Computed values

r²SCAN run on CaSc₂Te₄ [C2/m, No. 12], temperature: 300 finished: lattice thermal conductivity in its best direction at 300 K by the Boltzmann equation in r2SCAN = 4.08 W/(m K), mean lattice thermal conductivity with one isotope of each element at 300 K by the Boltzmann equation in r2SCAN = 3.04 W/(m K), share of the heat-carrying phonons' scattering that is by four-phonon collisions at 300 K by the Boltzmann equation in r2SCAN = 5.1 %, free path beyond which half of the heat is carried at 300 K by the Boltzmann equation in r2SCAN = 31.4 nm, lattice thermal conductivity along a at 300 K by the Boltzmann equation in r2SCAN = 2.07 W/(m K), lattice thermal conductivity along b at 300 K by the Boltzmann equation in r2SCAN = 4.08 W/(m K)